Simulation summary

Cd8Be8Ge16AsP31 in P1, (10-2)-oriented surface | DFT (r2SCAN) (remark: may be polar) | surface energy per unit area: 0.86 J m⁻²
Mg2GeN2 in P4_2/mbc, (100)-oriented surface | DFT (PBEsol) | surface energy per unit area: 1.17 J m⁻²